Calculated properties

| Formula | Case | Theory | Remark | Initial-state contribution to the Ga 1s binding energy shift from the average over Ga atoms in the defect-free film [eV] | Defect-induced initial-state shift in the Ga 1s binding energy of the same atom [eV] |
|---|---|---|---|---|---|
| underdense amorphous InGaZnO4 of density 4.75 g/cm³ | Ga atom (bonded to 4 O; 3.51 Å from the defect) at an O vacancy (charge 0; the missing O was bonded to 2 In and 1 Zn; nearest metals Zn at 1.6 Å, In at 1.9 Å, In at 2.5 Å, Ga at 3.0 Å and Ga at 3.5 Å) | r²SCAN | not checked against measurements; a learned potential made the glass; with the core hole its sign may differ | 0.27 | 0.24 |